{"formula": "Ca2TiO4", "sg": "#61", "xc": "hybrid DFT (HSE06)", "calculated Eg [eV]": 3.96}
{"formula": "MnIn2Ga8HfF36", "sg": "#5", "xc": "DFT (r2SCAN)", "modulus of rigidity (G) [GPa]": 34, "modulus of elasticity in tension [GPa]": 72}